GeSeS (Pc, #7) ((1+1) SL) was studied in vdW-DF-cx, where its me* equals 0.78 m_e.
Within mTASK, ordered Cs₀.₅Na₀.₅ZnAs (P4mm, #99) is found to have a me* of 0.22 m_e.